Simulation summary

With HSE06 on r2SCAN geometries, we obtain for an O atom (bonded to 3 Ga; 2.68 Å from the defect) at an O vacancy holding one H (charge -1; as H on metal; the missing O was bonded to 3 Ga; nearest metals Ga at 1.9 Å, Ga at 2.1 Å, Ga at 2.2 Å, Ga at 3.2 Å and Ga at 3.3 Å) in In-Ga-O in the amorphous phase (In:Ga at. ratio 1:5) (remark: such values missed their lab check; a learned potential made the glass; metals trap two of the electrons, and in HSE06 such forms are almost never as stable as charge +1) a quadrupole coupling C_Q of ¹⁷O of 5.82 MHz.
With rev-vdW-DF2//r2SCAN+rVV10, we obtain for the reaction I(g) → I(surface) on 3.6 I atoms nm⁻² on initially bare CoSi₂(111) ending in a Si-Co-Si trilayer (1.10 nm² supercell) (remark: not checked against measurements) a mean reaction energy (from zero up to this coverage) of -2.56 eV.
Calculations on an O atom (bonded to 3 In; 2.56 Å from the defect) at an O vacancy with one H 3.1 Å away (charge -1; as H on metal; the missing O was bonded to 3 In; the metals nearest to the vacant site are In at 1.5 Å, In at 2.1 Å, In at 2.4 Å, Zn at 2.4 Å and In at 3.6 Å) in In-Zn-O in the amorphous phase (In:Zn at. ratio 2:1) with HSE06 on r2SCAN geometries (remark: such values missed their lab check; a learned potential made the glass; it may ionize in a larger cell; metals trap two of the electrons, and in HSE06 such forms are almost never as stable as charge +1; includes a lasting rearrangement of the glass) yield a quadrupole coupling C_Q of ¹⁷O of 5.86 MHz.
Calculations on an oxygen monovacancy next to magnesium replacing aluminum in rhombohedral LaAlO₃ [R3̄c] (net charge +1 e) with r2SCAN yield a Bader charge of O (mean over 2 atoms 3.3 Å from the defect's centre) of -1.57 e, a Bader charge of O (one atom 3.4 Å from the defect's centre) of -1.57 e, a Bader charge of La (one atom 3.8 Å from the defect's centre) of 2.15 e, a Bader charge of La (one atom 3.9 Å from the defect's centre) of 2.15 e and a Bader charge of O (one atom 4.8 Å from the defect's centre) of -1.58 e.